wurtzite-structure GaN with 16.7% of its cation sites occupied by Sc, film orientation (0001), +2% biaxial strain, Ga40Sc8N48 simulation cell, one quasi-random structure | LDA (remark: not checked against measurements) | electromechanical coupling kt² 9.0 %
α-AlF3, As substitutional on F (As(F)) | G0W0 from r²SCAN + r²SCAN relaxation energies (remark: the host's gap may be too narrow; not converged with the cell's size; not checked against measurements) | transition level above valence band (+1/0) 7.33 eV | transition level above valence band (0/-1) 9.30 eV | transition level above valence band (-1/-2) 11.42 eV
the Σ5 (110)/(7-10)[001] asymmetric tilt grain boundary in bcc Nb | PBEsol (remark: the same calculation in r2SCAN missed its lab check; may depend on the cell's size) | grain boundary energy 1.373 J/m²
gaseous HfCl(NH2)3⁻, doublet, anion of: triamidochlorohafnium | ωB97X-D3(BJ) (remark: the ion is at best metastable) | zero-point energy 2.002 eV
orthorhombic Ga2NiSc [Cmcm, No. 63], r²SCAN geometry, a < c < b setting | PBEsol + Boltzmann transport with a constant relaxation time (remark: the same calculation in r2SCAN missed its lab check on Hall coefficients for a constant mean free path) | ordinary weak-field Hall coefficient at 295 K (negative if electron-like) (field along a) 0.125 ×10⁻¹⁰ m³/C | ordinary weak-field Hall coefficient at 295 K (negative if electron-like) (field along b) 4.89 ×10⁻¹⁰ m³/C | ordinary weak-field Hall coefficient at 295 K (negative if electron-like) (field along c) 3.50 ×10⁻¹⁰ m³/C | ordinary weak-field Hall coefficient at 295 K (negative if electron-like) (averaged over directions) 2.84 ×10⁻¹⁰ m³/C
near-interface O vacancy in Al2O3/GaN(0001), depth 2.9 Å in a-Al2O3 from interface 2 with the N face (000-1) of GaN, site with 3 Al neighbours | HISS (remark: one site in one model; a metastable level in HSE06; the same calculation in HSE06 missed its lab check) | transition level above valence band of GaN (+1/0) 1.74 eV
gas-phase reaction [Sc(OiPr)3]2 → 2 Sc(OiPr)3 | ωB97M(2)//PBE0-D3(BJ) (remark: not checked against measurements) | dissociation enthalpy at 298 K 290.9 kJ/mol
monoclinic HfO2 [P21/c], N on O's site, on the O site with 3 Hf neighbours at a mean 2.08 Å, net spin 0 μB at charge +3 and 1 μB at charge +2, in a metastable form at charge +2 | HISS + one-dimensional multiphonon theory with HSE06 coupling (remark: one charge is never the lowest (negative U); a lower electronic state was found; the carrier changes its orbital on the way; one vibration describes it poorly; the host also self-traps holes; the repulsion is overstated; such values missed their lab check badly, and real capture can be far faster) | direct multiphonon capture cross-section at 300 K (hole capture at charge +2) 1.6e-20 cm²
face-centered cubic Tl, geometry optimized at the r²SCAN level | r²SCAN + Boltzmann transport with a constant mean free path (remark: this method missed its lab check; the lattice has imaginary phonons at 295 K in one or more functionals) | apparent carrier density from the size of the mean Hall coefficient at 295 K 6.78 ×10²² cm⁻³ | Hall mobility at 295 K per nm of mean free path 1.14 cm²/(V s)
splitting of adsorbed SiBrCH3 into adsorbed SiCH3 and one bromine adatom on the silicon-terminated (10-11) plane of hexagonal MoSi2 | r²SCAN+rVV10//rev-vdW-DF2 (remark: not checked against measurements; the surface itself rearranges) | reaction energy (each species adsorbed separately) -0.67 eV
NbN/AlN/NbN stack in short circuit ((0001)-oriented wurtzite film, N-terminated (111) electrodes), 8 cation layers thick, NbN (NaCl structure) strained to the film's in-plane lattice, single-domain state, abrupt interfaces, layer 1 on the negative bound-charge side | r²SCAN+rVV10 (remark: not checked against measurements; an electrode reconstructed) | mean cation Bader charge in cation plane 1 2.41 e | mean cation Bader charge in cation plane 2 2.40 e | mean cation Bader charge in cation plane 3 2.40 e | mean cation Bader charge in cation plane 4 2.40 e | mean cation Bader charge in cation plane 5 2.40 e | mean cation Bader charge in cation plane 6 2.40 e
cubic Ru [Fm-3m, No. 225], Ru vacancy at an intrinsic stacking fault on the (111) plane | r²SCAN (VASP) | relaxation volume (far from the fault) -3.9 Å³
interstitial Cl in amorphous In-Ga-Zn oxide (In:Ga:Zn = 1:3:6), at a site where it rests at charge -1 as a chloride ion, with Cl bonded to Zn at 2.36 Å, Zn at 2.51 Å, Fermi level at the conduction band minimum, against ½Cl2 | HSE06 (remark: a learned potential made the glass; not checked against measurements; one site in one model) | formation energy (charge -1) -1.47 eV
non-crystalline InGaZnO4 formed by cooling at 3 kelvin per picosecond, O atom (bonded to 1 Ga and 2 Zn; 3.80 Å from the defect) at interstitial H (charge -1; as a hydroxyl; nearest metals Ga at 2.6 Å, Ga at 2.6 Å, Zn at 3.1 Å, Zn at 3.1 Å and Zn at 3.2 Å) | r2SCAN (remark: such values missed their lab check; a learned potential made the glass; metals trap two of the electrons, and in HSE06 such forms are almost never as stable as charge +1; includes a lasting rearrangement of the glass) | quadrupole coupling C_Q of ¹⁷O 5.40 MHz | field-gradient asymmetry η 0.36
gas-phase dissociative ionization e⁻ + Ir(MeCp)(chd) → Ir(chd) + MeCp⁺ + 2 e⁻, chd: 1,3-cyclohexadiene | ωB97M-V//ωB97X-D3(BJ) (remark: not checked against measurements; a ground state's spin is unsure) | thermochemical threshold energy at 0 K 13.57 eV
cubic RhSi [P2_13, No. 198], unsupported Ø 1.16 nm nanowire with [110] axial orientation, made, Rh27Si27 per period, 54 atoms in total | r2SCAN (remark: not checked against measurements) | excess energy over the bulk crystal (0 K) 0.559 eV/atom | excess energy per nominal surface area (0 K) 2.01 J/m²